Simulation summary

r2SCAN+rVV10 run on bare Al(111) following iodine adsorption, 10.9 × 10¹⁴ cm⁻² I added, removal of one surface atom as AlI2(g), 0.83 nm² cell (remark: not checked against measurements; a rebuilt layer, which a real surface needn't reach; an upper bound) finished: ΔE_rem (minimum over sites found, any ligands supplied by the surface) = 2.13 eV
rev-vdW-DF2//r2SCAN+rVV10 run on Si0.5Ge0.5(100)-(2×1), with one H on each dimer atom, after replacing 6.5 H per nm² by Br, removal of one surface atom as SiBr(g), 1.23 nm² cell (remark: not checked against measurements; an upper bound; one random arrangement of the alloy) finished: ΔE_rem (minimum over sites found, any ligands supplied by the surface) = 4.81 eV
RPBE//r2SCAN+rVV10 run on NiAl(110) + 8.7 I/nm² (adsorbed on the bare surface), removal of one surface atom as AlI3(g), 0.92 nm² cell (remark: not checked against measurements; a rebuilt layer, which a real surface needn't reach; an upper bound) finished: ΔE_rem (minimum over sites found, any ligands supplied by the surface) = -0.26 eV
RPBE//r2SCAN+rVV10 run on F-covered Si(100) at 5.1 F atoms/nm², starting from the clean p(2×2) buckled-dimer surface, removal of one surface atom as SiF(g), 1.18 nm² cell (remark: not checked against measurements; an upper bound) finished: ΔE_rem (minimum over sites found, any ligands supplied by the surface) = 5.06 eV
rev-vdW-DF2//r2SCAN+rVV10 run on 4H-SiC(0001), with one H on each top Si atom, after adsorbing 4.1 HF per nm², removal of one surface atom as SiF4(g), 0.98 nm² cell (remark: not checked against measurements; a rebuilt layer, which a real surface needn't reach; an upper bound; on the hexagonally stacked one of this polytype's two terraces) finished: ΔE_rem (minimum over sites found, any ligands supplied by the surface) = 2.66 eV
RPBE//r2SCAN+rVV10 run on initially bare Cu(110), after adsorbing 11.2 H per nm², removal of one surface atom as Cu(g), 0.72 nm² cell (remark: not checked against measurements; an upper bound) finished: ΔE_rem (minimum over sites found, any ligands supplied by the surface) = 3.43 eV
rev-vdW-DF2//r2SCAN+rVV10 run on hydroxylated m-HfO2(-111) with singly coordinated and bridging OH at 2.3 and 2.3 per nm² respectively, after HCl adsorption of 4.6 per nm², removal of one surface atom as HfCl4(g), 1.31 nm² cell (remark: not checked against measurements; an upper bound) finished: ΔE_rem (minimum over sites found, any ligands supplied by the surface) = 5.76 eV
HSE06//r2SCAN+rVV10 run on HF-adsorbed β-Ga2O3(010) (rearranged, initially clean, 5.1 molecules/nm²), removal of one surface atom as H2O(g), 1.37 nm² cell (remark: not checked against measurements; a rebuilt layer, which a real surface needn't reach; an upper bound) finished: ΔE_rem (minimum over sites found, any ligands supplied by the surface) = 2.34 eV
r2SCAN+rVV10 run on bare Ag(100) following chlorine adsorption, 3.0 × 10¹⁴ cm⁻² Cl added, removal of one surface atom as Ag(g), 1.33 nm² cell (remark: not checked against measurements; an upper bound) finished: ΔE_rem (minimum over sites found, any ligands supplied by the surface) = 3.52 eV
rev-vdW-DF2//r2SCAN+rVV10 run on originally bare GaN(10-10) in which 1.0 N per nm² were replaced by 3 Cl apiece, removal of one surface atom as GaCl3(g), 0.99 nm² cell (remark: not checked against measurements; an upper bound) finished: ΔE_rem (minimum over sites found, any ligands supplied by the surface) = 5.05 eV
rev-vdW-DF2//r2SCAN+rVV10 run on fluorinated (110) surface of rutile SnO2 bearing 4.7 terminal and 4.7 bridging F atoms per nm², following uptake of 1.6 HF molecules per nm², removal of one surface atom as SnF4(g), 1.29 nm² cell (remark: not checked against measurements; an upper bound; sensitive to the slab's thickness) finished: ΔE_rem (minimum over sites found, any ligands supplied by the surface) = 3.23 eV
rev-vdW-DF2//r2SCAN+rVV10 run on originally bare TiN(100) in which 8.4 N per nm² were replaced by 3 F apiece, removal of one surface atom as NF3(g), 0.71 nm² cell (remark: not checked against measurements; a rebuilt layer, which a real surface needn't reach; an upper bound) finished: ΔE_rem (minimum over sites found, any ligands supplied by the surface) = 16.35 eV